DFT results

r²SCAN+rVV10 run on polar orthorhombic (Pca21) HfO2 with Sc on 12.5% of the cation sites and compensating vacancies on 3.12% of the O sites, stress-free, one quasi-random Hf28Sc4O62 cell finished: V/N_cation = 33.08 Å3, mean anion polar displacement (fluorite reference) = 0.244 Å
HSE06 on r²SCAN+rVV10 geometries run on wurtzite GaN alloyed with Lu at 16.7% of the cation sites, (0001) layer under equibiaxial strain of +1%, one Ga40Lu8N48 special quasi-random cell, domain-wall-free polarity inversion through the h-BN-like layered structure (remark: not checked against measurements) finished: polarization reversal barrier = 416.6 meV per formula unit
DFT (r2SCAN) run on amorphous indium-zinc oxide (2:1 In:Zn), In atom (bonded to 5 O; 3.34 Å from the defect) at an O vacancy (charge +2; the missing O was bonded to 1 In and 3 Zn; nearest metals Zn at 2.0 Å, Zn at 2.0 Å, Zn at 2.3 Å, In at 2.7 Å and In at 3.3 Å) (remark: not checked against measurements; a learned potential made the glass; without the cell's charged background, about 0.2 eV higher per unit of positive charge; with the core hole its sign may differ) finished: initial-state In 1s binding energy relative to the average for indium in the defect-free film = -0.17 eV, In 1s binding energy shift in the initial-state approximation, relative to the same atom without the defect = -0.03 eV
r²SCAN+rVV10 on rescaled PBEsol geometries run on (501)-oriented iridium surface in Fm-3m, #225, vicinal to (100), no surface reconstruction (remark: not checked against measurements) finished: work function Φ = 5.4 eV [observed: Ir (fcc, Fm-3m): work function = 5.3 eV (polycrystal)]
DFT (r2SCAN) run on substitutional Al on the Sc site at the Al3Sc(111)/Ti(0001) coincidence interface, antisite coverage of one per 0.87 nm², surface unit cells matched 1:4, relative rotation 0°, -1.6% and -1.6% strain on Ti (remark: this method missed its lab check; an idealized interface, with no sites tried inside the Ti; the conductor would break within itself first) finished: Rice–Wang change in the work of separation per antisite atom on the Al3Sc fracture surface (negative if embrittling) = 0.72 eV, change in the work of separation per unit area, antisite atom on the Al3Sc fracture surface = 0.13 J/m2
rev-vdW-DF2 run on otherwise H-covered Si(001)-2×1, band of the Ge-Cl stretch of Cl bonded to Ge (one mode per cell) at the reacting site before the step Cl* + H* → HCl(g) (with one atom from each of two neighbouring top atoms that aren't dimerised (GeH-Cl and GeH-H); each site atom also has an outer H), 2.4 nm² cell finished: bond length averaged over the stretching bonds = 2.206 Å
r²SCAN+rVV10 run on a-Al2O3 slab with 7.2 surface OH per nm², Mo(CO)6 adsorbed on a full inhibitor layer of benzotriazole (bound by benzotriazole + OH* → C6H4N3* + H2O; 3.6 per nm²), 1.11 nm² periodic slab model (remark: one patch of a glass that a learned potential made; the slab has a lower form) finished: nearest-neighbor distance from the molecule's C to inhibitor H = 2.75 Å, height of the precursor Mo atom above the topmost heavy atom of the undisturbed layer = 1.8 Å, net Bader charge on the adsorbed molecule = -0.04 e
r²SCAN+rVV10 run on h-BN-like AlN with 8.33% Lu substitution on the cation sublattice, layers constrained to be planar, film constrained in plane to the (0001) net of the wurtzite phase, equibiaxial strain +3%, alloy modeled by one Al44Lu4N48 SQS (remark: not checked against measurements) finished: lattice parameter a = 3.251 Å, unit-cell parameter c = 4.326 Å
r²SCAN+rVV10 run on free-standing 2H-MoTe2 monolayer with Al at the Mo site (remark: not checked against measurements) finished: energy to form the neutral defect, taking Al(fcc) and Mo(bcc) as reference states = 2.16 eV
LAK on r²SCAN geometries run on a-In–Ga–Zn–O with cation ratio In:Ga:Zn = 1:1:2, Zn atom (bonded to 5 O; to 4 O without the defect; 2.65 Å from the defect) at interstitial H (charge +1; as a hydroxyl; nearest metals Zn at 2.5 Å, Zn at 2.6 Å, In at 2.7 Å, In at 2.8 Å and Ga at 2.9 Å) (remark: such values missed their lab check; a learned potential made the glass; includes a lasting rearrangement of the glass) finished: ⁶⁷Zn C_Q = -31.3 MHz
HSE06 on r²SCAN geometries run on a-Ga2O3, Ga atom (bonded to 5 O and 1 H; to 5 O without the defect; 2.08 Å from the defect) at an O vacancy holding two H (charge 0; as two H on metals; the missing O was bonded to 3 Ga; nearest metals Ga at 1.7 Å, Ga at 1.9 Å, Ga at 2.1 Å, Ga at 2.9 Å and Ga at 3.2 Å) (remark: such values missed their lab check; a learned potential made the glass) finished: ⁷¹Ga C_Q = -10.5 MHz
r²SCAN ΔSCF on r²SCAN+rVV10 geometries run on hydroxylated α-cristobalite SiO2(101) (single silanols, 4.9 OH/nm²), O atom (in C6H19BHfN3O2; bonded to H and B; accepting an H bond from O) of the adsorbed product of the step B-O-H* + Hf(NMe2)4 → B-O-Hf(NMe2)3* + HNMe2 (earlier: BCl3 binds at O-H and loses Cl as HCl, then H2O replaces the grafted group's Cl with OH, releasing HCl (twice)), θ = 0.61 nm⁻² (remark: not checked against measurements; the product may have lower forms) finished: O 1s CLS relative to O coordinated to 2 H in an isolated H2O molecule = -1.06 eV, O 1s CLS in the initial-state approximation, relative to O bonded to 2 H in an isolated H2O molecule = 0.95 eV, final-state contribution to the O 1s core-level shift relative to O bonded to 2 H in gas-phase H2O = -2.01 eV
LAK on r²SCAN geometries run on F-substituted R3m InGaZnO4 (O-site fraction 1.56%, dopant density 7.7×10²⁰ cm⁻³), crystal with Ga and Zn in separate layers, periodic array of neutral dopants, site beside 1 Ga and 3 Zn, at the undoped r2SCAN lattice, site symmetry 3m, no spin-orbit coupling (remark: not checked against measurements; another form is close in energy, and other methods may prefer it) finished: root-mean-square matrix element for electron scattering by dopants, multiplied by the cell volume, at wavevector transfer 0.60 Å⁻¹ and 1.09 eV from the band edge = 19 eV Å³
r²SCAN+rVV10//rev-vdW-DF2 run on the reaction Ru(PF3)* → Ru* + PF3* on Ru(0001) (remark: this method puts whole depositions too far uphill; a bond is so stretched that an adsorbate may be little more than its pieces; a ligand is bound by another atom than usual) finished: ΔE_r (each adsorbed species calculated separately) = 0.00 eV
r²SCAN+rVV10 run on amorphous SiOC (9 at.% C, no H, modeled as Si42C10O64), reaction Si-C + NH3 → Si-NH2 + H-C of one molecule with one Si-C bond, at one 1.89 Å bond picked as typical, with the attacked Si bonded to 2 O and 2 C, and the leaving C to 4 Si at angles of 84°, 103° and 112° to the bond, before the molecule comes (remark: the glass is a bond-switching model) finished: net Bader charge of the silicon atom under attack = 3.01 e, net atomic charge of the leaving C from Bader analysis = -2.68 e
PBEsol on r²SCAN+rVV10 geometries run on a free-standing (100) film of 6 cation layers cut from cubic (fluorite, Fm-3m) CeO2, bare (remark: not checked against measurements) finished: surface energy (mean of both faces) = 1.6 J/m2, energy relative to the bulk cubic (fluorite, Fm-3m) phase = 502.0 meV per cation, absolute vacuum-level difference between the two surfaces = 0.00 eV